Al8Mo3 (space group C2/m), vacancy on the aluminum sublattice (V_Al), beta = 101° by RPBE (remark: the same calculation in r2SCAN missed its lab check on diffusion in compounds; the path runs obliquely to this direction) → migration energy E_m (∥ c) 1.02 eV, Q∥c (formation plus migration), stoichiometric crystal at 300 °C 2.93 eV
beta-SiC, migration of the N_C–V_C pair, path: the lowest for long-range travel, charge +2 by HSE06 hybrid DFT (remark: the pair may not be bound; not checked against measurements) → diffusion energy barrier 4.43 eV
IrO2 (space group P42/mnm), vacancy-mediated migration of aluminum, on the Ir sublattice, in a pair with one Ir vacancy by PBEsol on r2SCAN geometries (remark: not checked against measurements; activation energies built on it missed their lab check) → E_m along [001] 4.67 eV, upper limit on the migration energy for diffusion in all three dimensions 4.80 eV
NiAl (space group Pm-3m), vacancy-mediated migration of tin, on the Al sublattice, in a pair with one Al vacancy by PBEsol on r2SCAN geometries (remark: not checked against measurements; an upper bound; activation energies built on it missed their lab check) → migration energy for three-dimensional diffusion 2.23 eV, energy of the highest solute–vacancy exchange transition state above the lowest-energy solute–vacancy pair 1.69 eV
hexagonal GaN, interstitial silver diffusion, path: the lowest for long-range travel within one plane, charge +1 by HSE06 hybrid DFT (remark: not checked against measurements) → diffusion energy barrier 0.32 eV
Mo2C (space group Pbcn), interstitial ruthenium diffusion, axes a < c < b by PBEsol on r2SCAN geometries (remark: not checked against measurements; a lower, disordered structure isn't counted) → E_m along [001] 0.68 eV, migration energy for three-dimensional diffusion 1.58 eV, formation energy of the highest transition state for Ru migration, referenced to bulk Ru 6.11 eV
zinc blende SiGe, interstitial argon diffusion, an ordered alloy, path: the lowest for long-range travel, charge 0 by HSE06 hybrid DFT (remark: not checked against measurements) → diffusion energy barrier 1.45 eV, ΔV_m (> 0 if the migration barrier rises under compression) 1.8 Å3, strain derivative of the migration barrier for biaxial strain in the (001) plane (tensile positive) -12 meV/%, smallest signed change in migration barrier per unit tensile strain over all orientations, uniaxial stress along [110] -79 meV/%, maximum strain derivative of the migration barrier over orientations, uniaxial stress along [110] (tensile strain positive) 67 meV/%
Mo2N (space group I41/amd), vacancy-mediated migration of tungsten, on the Mo sublattice, in a pair with one Mo vacancy by r2SCAN meta-GGA (remark: not checked against measurements; the host's order may not be its lowest; the perfect host can distort, which makes this less sure; a lower path may be missing; activation energies built on it missed their lab check) → E_m along [100] 2.64 eV, energy of the highest solute–vacancy exchange transition state above the lowest-energy solute–vacancy pair 2.35 eV